First-principles data

Formula  Space group  Case  Method  Density of states within about 0.2 eV of the Fermi level [states/eV per atom]
Ba₃Pd₂Ga₂  Immm, #71  (100) surface, 8.7 Å film  r2SCAN+SOC  0.738